[r²SCAN+rVV10] tetraarsenic trisulfide in R-3m: B0 = 35 GPa [observed: As4S3 (β, Pnma): bulk modulus 17 GPa (298 K, isothermal)]
[r²SCAN] ZrCu2Si2 in I4/mmm: B0 = 155 GPa
[r²SCAN+rVV10] Ni4Pt5 in C2/m: B0 = 243 GPa
[r²SCAN] MnZn2 in I41/amd: B0 = 88 GPa
[r²SCAN] Ba4CeTiO8 in Cmmm: B0 = 108 GPa
[r²SCAN+rVV10] Th3Sn2N2 in C2/m: B0 = 90 GPa
[r²SCAN] HfMn4P2 in P42/mnm: B0 = 129 GPa
[r²SCAN] Sc3AgS in Pnma: B0 = 81 GPa